First-principles data

- uncovered Ru(0001) versus uncovered amorphous HfO2, initial uptake of (1-ethyl-1,4-cyclohexadiene)(ethylbenzene)ruthenium with no inhibitor, precursor at 10 Pa: transition-state theory on optB88-vdW//r2SCAN+rVV10 (no better than guessing on published processes) (remark: r2SCAN+rVV10 missed its lab check on sticking probabilities; first steps on ideal surfaces, not a film's selectivity; one patch of a glass that a learned potential made; this approach missed its lab check on selectivity; uptake on Ru(0001) may be too high; uptake on bare HfO2 is rough) log10 uptake-rate ratio, Ru(0001) vs. bare HfO2, at 150 °C 0.0, log10 uptake-rate ratio, Ru(0001) vs. bare HfO2, at 350 °C 2.1